First-principles data

With r²SCAN+rVV10, we obtain for Ta2PdSe4S2 (C2/m) an EF-referenced center of mass of the occupied S 3p partial DOS of -3.71 eV. Calculations on Y4GePTe2 (P2/m) with r²SCAN+rVV10 yield an EF-referenced center of mass of the occupied P 3p partial DOS of -3.24 eV, a number of 5s electrons per tellurium atom in filled states of 1.6, an EF-referenced center of mass of the occupied Te 5s partial DOS of -12.29 eV, a number of 5p electrons per tellurium atom in filled states of 4.6 and an EF-referenced center of mass of the occupied Te 5p partial DOS of -3.92 eV. With r2SCAN, we obtain for La3Ni2Rh2As4 (P-3m1) an EF-referenced center of mass of the occupied Rh 4d partial DOS of -2.64 eV, a number of 4s electrons per arsenic atom in filled states of 1.5, an EF-referenced center of mass of the occupied As 4s partial DOS of -11.32 eV, a number of 4p electrons per arsenic atom in filled states of 3.7 and an EF-referenced center of mass of the occupied As 4p partial DOS of -3.57 eV. With r²SCAN+rVV10, we obtain for TiNb2Te2Se4 (Cm) an EF-referenced center of mass of the occupied Te 5p partial DOS of -2.60 eV, a number of 4p electrons per selenium atom in filled states of 4.3 and an EF-referenced center of mass of the occupied Se 4p partial DOS of -3.04 eV. With r2SCAN, we obtain for CrPa8S17 (C2/m) an EF-referenced center of mass of the occupied S 3p partial DOS of -4.02 eV. With r²SCAN+rVV10, we obtain for NbAsSe5 (P21/m) an EF-referenced center of mass of the occupied Se 4p partial DOS of -3.49 eV. With r²SCAN+rVV10, we obtain for Sn6As2TeSe3 (C2/m) an EF-referenced center of mass of the occupied Se 4p partial DOS of -3.29 eV. With r2SCAN, we obtain for UNiAs2 (P4/nmm) an EF-referenced center of mass of the occupied As 4s partial DOS of -11.22 eV, a number of 4p electrons per arsenic atom in filled states of 3.4 and an EF-referenced center of mass of the occupied As 4p partial DOS of -3.56 eV. With r²SCAN+rVV10, we obtain for Co2PdTa4Se12 (C2/m) an EF-referenced center of mass of the occupied Se 4p partial DOS of -3.42 eV. With r²SCAN+rVV10, we obtain for La4Bi2SbP (P2/m) an EF-referenced center of mass of the occupied Bi 6p partial DOS of -1.49 eV, a number of 5s electrons per antimony atom in filled states of 1.5, an EF-referenced center of mass of the occupied Sb 5s partial DOS of -8.62 eV, a number of 5p electrons per antimony atom in filled states of 3.7, an EF-referenced center of mass of the occupied Sb 5p partial DOS of -1.82 eV and a number of 3p electrons per phosphorus atom in filled states of 3.9. Calculations on CeCr6S8 (R-3) with r2SCAN yield an EF-referenced center of mass of the occupied S 3p partial DOS of -4.16 eV. Calculations on TaMo3B2C2 (Amm2) with r2SCAN yield an EF-referenced center of mass of the occupied C 2p partial DOS of -4.98 eV. Calculations on La2CuSnSe5 (Cmc21) with r²SCAN+rVV10 yield an EF-referenced center of mass of the occupied Sn 5s partial DOS of -6.34 eV, a number of 5p electrons per tin atom in filled states of 1.8, a number of 4p electrons per selenium atom in filled states of 4.6 and an EF-referenced center of mass of the occupied Se 4p partial DOS of -3.07 eV. Calculations on Ni2InS3 (Pc) with r2SCAN yield an EF-referenced center of mass of the occupied S 3p partial DOS of -4.45 eV. With r²SCAN+rVV10, we obtain for La6P2SeS3 (C2/m) an EF-referenced center of mass of the occupied Se 4p partial DOS of -4.29 eV, a number of 3p electrons per sulfur atom in filled states of 4.5 and an EF-referenced center of mass of the occupied S 3p partial DOS of -4.54 eV. With r2SCAN, we obtain for NpAsS (P21/m) an EF-referenced center of mass of the occupied As 4p partial DOS of -3.28 eV, a number of 3p electrons per sulfur atom in filled states of 4.5 and an EF-referenced center of mass of the occupied S 3p partial DOS of -3.71 eV. With r²SCAN+rVV10, we obtain for Co2PdTa4S12 (C2/m) an EF-referenced center of mass of the occupied S 3p partial DOS of -3.48 eV. Calculations on AuSn6Se3S2 (C2/m) with r²SCAN+rVV10 yield an EF-referenced center of mass of the occupied Se 4p partial DOS of -3.77 eV, a number of 3p electrons per sulfur atom in filled states of 4.6 and an EF-referenced center of mass of the occupied S 3p partial DOS of -4.02 eV. Calculations on Y4GeCSb (Cmcm) with r2SCAN yield an EF-referenced center of mass of the occupied C 2p partial DOS of -2.74 eV, a number of 5s electrons per antimony atom in filled states of 1.5, an EF-referenced center of mass of the occupied Sb 5s partial DOS of -10.16 eV, a number of 5p electrons per antimony atom in filled states of 3.9 and an EF-referenced center of mass of the occupied Sb 5p partial DOS of -3.40 eV. Calculations on La6Ge2AsSe3 (C2/m) with r²SCAN+rVV10 yield an EF-referenced center of mass of the occupied Ge 4p partial DOS of -1.18 eV, a number of 4s electrons per arsenic atom in filled states of 1.5, an EF-referenced center of mass of the occupied As 4s partial DOS of -10.36 eV, a number of 4p electrons per arsenic atom in filled states of 3.8, an EF-referenced center of mass of the occupied As 4p partial DOS of -2.36 eV and a number of 4p electrons per selenium atom in filled states of 4.5. With r²SCAN+U, we obtain for Cs2Pu2Cl7 (Cmmm) an EF-referenced center of mass of the occupied Cl 3p partial DOS of -4.98 eV. Calculations on Ba2Ga2Ge2As (C2/m) with r2SCAN yield an EF-referenced center of mass of the occupied As 4p partial DOS of -2.10 eV. Calculations on La3CSb (Pm-3m) with r²SCAN+rVV10 yield an EF-referenced center of mass of the occupied Sb 5s partial DOS of -9.56 eV, a number of 5p electrons per antimony atom in filled states of 3.7 and an EF-referenced center of mass of the occupied Sb 5p partial DOS of -2.87 eV. Calculations on HfTiCAs (P63mc) with r2SCAN yield an EF-referenced center of mass of the occupied As 4s partial DOS of -11.19 eV, a number of 4p electrons per arsenic atom in filled states of 3.7 and an EF-referenced center of mass of the occupied As 4p partial DOS of -3.21 eV. With r2SCAN, we obtain for Y6SnSe2S3 (C2/m) an EF-referenced center of mass of the occupied Se 4p partial DOS of -4.76 eV, a number of 3p electrons per sulfur atom in filled states of 4.6 and an EF-referenced center of mass of the occupied S 3p partial DOS of -5.50 eV. With r²SCAN+rVV10, we obtain for La3AsTe2 (Immm) an EF-referenced center of mass of the occupied As 4p partial DOS of -2.70 eV, a number of 5s electrons per tellurium atom in filled states of 1.6, an EF-referenced center of mass of the occupied Te 5s partial DOS of -12.13 eV, a number of 5p electrons per tellurium atom in filled states of 4.4 and an EF-referenced center of mass of the occupied Te 5p partial DOS of -3.88 eV. With r²SCAN+rVV10, we obtain for SrGaBi2 (P4/nmm) an EF-referenced center of mass of the occupied Bi 6p partial DOS of -2.47 eV. With r2SCAN, we obtain for K2Pd2US4 (C2/m) an EF-referenced center of mass of the occupied U 5f partial DOS of -1.30 eV, a number of 3p electrons per sulfur atom in filled states of 4.6 and an EF-referenced center of mass of the occupied S 3p partial DOS of -3.61 eV. With r²SCAN+rVV10, we obtain for FrAmTe2 (R-3m) an EF-referenced center of mass of the occupied Te 5p partial DOS of -1.70 eV. With r²SCAN+rVV10, we obtain for La6GeAs3P2 (C2/m) an EF-referenced center of mass of the occupied P 3p partial DOS of -1.54 eV. With r²SCAN+rVV10, we obtain for Y4PtPTe2 (P2/m) an EF-referenced center of mass of the occupied Te 5s partial DOS of -12.13 eV, a number of 5p electrons per tellurium atom in filled states of 4.6 and an EF-referenced center of mass of the occupied Te 5p partial DOS of -3.71 eV. Calculations on Ag4SbTe4 (C2/m) with r²SCAN+rVV10 yield an EF-referenced center of mass of the occupied Te 5s partial DOS of -11.22 eV, a number of 5p electrons per tellurium atom in filled states of 4.5 and an EF-referenced center of mass of the occupied Te 5p partial DOS of -2.71 eV.